Simulation summary

Task: estimate the RPA, on RPBE's structures result for monoclinic Pd₂SbTe₃ (111) [Cm] (sites: 1).
Answer: adsorption energy ΔE_ads of O at the random-phase approximation (RPA) level 1.53 eV

Task: estimate the r²SCAN+rVV10 result for hexagonal Y₅ZnSb₃ [P6₃/mcm].
Answer: highest magnetic moment on any atom 0.33 Bohr magnetons, saturation magnetisation μ_0M_s 0.12 T and abs(P(EF)) 1 %

Q: What does r²SCAN give for Sc8ThN9 [P-31m]?
A: The theoretical density is 5.45 g/cm^3, the E_hull (compound itself excluded from the hull) is 66 meV atom⁻¹, the cohesive energy is 6.58 eV per atom and the N(EF) is 0.11 per eV per atom.

Task: estimate the HSE result for SrCaI4 [P212121].
Answer: theoretical band gap Eg 4.78 eV

Q: What does r²SCAN give for rock-salt LaP?
A: The theoretical density is 5.04 g/cm^3 and the cohesive energy is 5.49 eV per atom.
In experiments on it, the density is 5.22 g/cm³ and the cohesive energy is 1050 kJ/mol (heats of formation).

Task: estimate the r²SCAN+U result for interstitial H in La2AlCrO6 [R-3].
Answer: binding energy of a single interstitial H atom -2.72 eV, volume change on inserting one H atom 11.9 Å^3 and change in the cell's net magnetic moment due to a single hydrogen interstitial 1 Bohr magnetons

Q: What does r²SCAN give for monoclinic KTl₇U₂O₁₀ [Cm]?
A: The theoretical density is 8.99 g/cm^3, the E_hull (compound itself excluded from the hull) is 66 meV atom⁻¹ and the cohesive energy is 4.59 eV per atom.

Task: estimate the r²SCAN result for ScHBr2 [P63/mmc].
Answer: formation energy from the elements -1.51 eV per atom

Q: What does r²SCAN give for hexagonal LaCuGe [P6₃/mmc]?
A: The bulk modulus B is 83 GPa.

Task: estimate the r²SCAN, harmonic result for monoclinic Sr₂IrTaO₆ [P2₁/c].
Answer: r2SCAN wavenumber of the lowest Γ-point optical phonon (negative when imaginary) 75 cm^-1, highest Γ-point phonon frequency without LO-TO splitting (r2SCAN) 838 cm^-1, min. cell-doubling phonon freq. (r2SCAN, imaginary as negative) 51 cm^-1, frequency of the leading phonon instability in r²SCAN (negative, 0 if no mode is unstable) 0 cm^-1, maximum phonon energy ħω_max (r²SCAN) 840 cm^-1 and phonon DOS centroid (r2SCAN) 324 cm^-1

Q: What does r²SCAN give for trigonal Nb₃C₂S₂ [P-3m1]?
A: The average volume per atom is 14.8 Å^3/atom.

Task: estimate the r²SCAN result for tetragonal Fe₅Si₂Te₂ [P4₂/m].
Answer: formation energy from the elements 0.10 eV per atom

Q: What does r²SCAN give for Eu3Ni7B2 [R-3m]?
A: The bulk modulus B is 114 GPa.

Task: estimate the r²SCAN result for tetragonal ZnSiP₂ [P-4m2].
Answer: formation energy from the elements -0.36 eV per atom
Experiment gives ZnSiP2 (I-42d) a formation enthalpy of -123.9 kJ/mol.

Q: What does r²SCAN+rVV10 give for tetragonal LiIn₃Al₂As₄Te₂ [P-4m2]?
A: The modulus of elasticity in shear is 23 GPa and the Young's modulus of elasticity is 60 GPa.

Task: estimate the r²SCAN result for tetragonal Mg₂ZnN₂ (110) [I4/mmm].
Answer: surface energy γ 0.72 J/m2

Task: estimate the r²SCAN+rVV10 result for rhombohedral BaThSbS [R3m].
Answer: bulk modulus B 61 GPa

Q: What does r²SCAN give for monoclinic PbBiSc₅Ti₁₁O₃₂ [Cm]?
A: The formation energy from the elements is -3.25 eV per atom.

Task: estimate the a learned potential, on a structure that the potential relaxed and DFT didn't result for tetragonal LaY₂Al₂O₆N [I4mm].
Answer: volume after relaxation with a machine-learning interatomic potential instead of DFT 11.02 Å^3/atom, MLIP formation energy (MLIP-relaxed structure, no DFT relaxation) -3.426 eV per atom and MLIP energy above competing phases (MLIP-relaxed structure, no DFT relaxation) 75 meV atom⁻¹

Task: estimate the r²SCAN+rVV10 result for SnGeS4 [Pban].
Answer: formation energy from the elements -0.40 eV per atom

Q: What does r²SCAN give for orthorhombic Ca₃Ga₄O₉ [Cmm2]?
A: The energy of the self-trapped hole level above the valence band maximum is 2.45 eV and the stabilisation energy of the self-trapped hole relative to the delocalised hole is 1.11 eV.

Task: estimate the HSE result for monoclinic Sb₂Te₃ [C2/m].
Answer: theoretical direct band gap 0.72 eV

Task: estimate the r²SCAN+rVV10 result for Zn2Sb3I [C2/c].
Answer: formation energy from the elements -0.20 eV per atom

Task: estimate the r²SCAN result for hexagonal RuB [P6₃/mmc].
Answer: formation energy from the elements -0.18 eV per atom